r2SCAN+rVV10 predicts that C₁₃H₈CuN₇S in P2₁/m, monoclinic has a volume of 10.5 Å³/atom. r2SCAN+rVV10 predicts that Ca₅Po₄Se in Immm, orthorhombic has a calculated least direct gap with spin-orbit coupling of 1.29 eV. r2SCAN meta-GGA predicts that MgZr2Ni in P4mm has an absorption of a small sphere in water (400 to 700 nm) of 15 μm²/μm³ and an absorption of a small sphere in water (700 to 1350 nm) of 4.0 μm²/μm³. r2SCAN meta-GGA gives AlZnTi₄N₂ in P6̄m2, hexagonal (remark: metallic, and in good metals electrons carry most of the heat) an electronic thermal conductivity by Wiedemann Franz at 300 K of 17 W/(m K), a bulk over shear modulus of 1.38, a longitudinal sound speed of 7.99 km/s, a transverse sound speed of 4.86 km/s, a mean sound speed of 5.36 km/s, a Debye temperature of 679 K and a minimum lattice thermal conductivity of 1.8 W/(m K). r2SCAN meta-GGA gives CrCa₃N₄ in Pnma, orthorhombic a field gradient Vzz (Cr) of 2.36 ×10²¹ V/m², a field gradient's asymmetry (Cr) of 0.30, a quadrupole coupling size (Cr) of 8.55 MHz and a highest NQR line (Cr) of 4.34 MHz. r2SCAN meta-GGA predicts that Y2Ni3Ga4Al in P-4m2 has an absorption of a small sphere in water (400 to 700 nm) of 21 μm²/μm³ and an absorption of a small sphere in water (700 to 1350 nm) of 6.2 μm²/μm³. r2SCAN + SOC predicts that Ga2SnTe4 in Cccm has a valence spin splitting of 0.00 meV, a valence spin splitting coefficient α of 0.00 eV Å, a conduction spin splitting of 0.00 meV and a conduction spin splitting coefficient α of 0.00 eV Å. r2SCAN meta-GGA predicts that Ag₅Hf in C2/m, monoclinic has a width of hyperbolic range of 0.00 eV and a mean interband ε2 from 800 to 2500 nm of 27. r2SCAN+rVV10 predicts that Ag₄GeSb₃Te₈ in R3̄m, rhombohedral has a quadrupole coupling size (Sb) of 16.2 MHz and a highest NQR line (Sb) of 4.86 MHz. r2SCAN meta-GGA gives Cu8Al in I4/mmm an interband ε2 (3 eV) of 6.1 and an interband ε2 (5 eV) of 6.4. r2SCAN+rVV10 gives Ti₃LiSe₆ in P3̄m1, trigonal a hydrostatic bulk modulus of 36.9 GPa. r2SCAN meta-GGA predicts that InRh₅Hf₄ in P4/mmm, tetragonal has a calculated band gap of 0.00 eV.